Computed values

PBE run on antifluorite K₂Te finished: cell length a = 8.240 Å, crystallographic density Dx = 2.443 g/cm³, nearest-neighbor distance averaged over all atoms = 3.568 Å, d_min(Te–first shell) = 3.568 Å, longest center-to-vertex distance in the Te coordination polyhedron = 3.568 Å [experiment: a = 8.168 Å (antifluorite), density = 2.51 g/cm³ (fluorite, X-ray)]
PBEsol run on HfNbN₂ (C2/m) finished: E_form = -1.40 eV per atom
PBE run on Sb3As (R-3m) (remark: without LO-TO splitting) finished: highest phonon wavenumber at q = 0 (without LO–TO splitting) = 177 cm^-1
r2SCAN run on ZnSiN2 (R3m) finished: electron effective mass = 0.25 m₀
HSE06 run on TaVO₅ (P2₁/m), +2.4% biaxial strain in the (001) plane finished: theoretical E_gap = 3.05 eV
PBEsol run on TaW2CN2 (P-6m2) finished: density of electronic states g(E) within roughly 0.2 eV on either side of the Fermi level = 0.304 states/eV per atom, Hill-averaged shear modulus GH = 253.8 GPa, Hill-averaged Young's modulus = 626.9 GPa, elastic tensor component C11 = 719.2 GPa, elastic tensor component C12 = 212.6 GPa, elastic tensor component C13 = 204.2 GPa
SevenNet-l3i5 (machine-learned potential) run on In₂GaPAs₂ (P3m1), +3% uniaxial strain along [0001], other dimensions held finished: lowest optical-branch frequency at the BZ center (negative for an imaginary mode) = 52.84 cm^-1
r2SCAN+rVV10 run on MgGeSn₂N₄ (C2), +4.5% shear strain between [001] and [010] finished: strain energy per atom = 3.692 meV per atom, shear component of the stress tensor = 1.816 GPa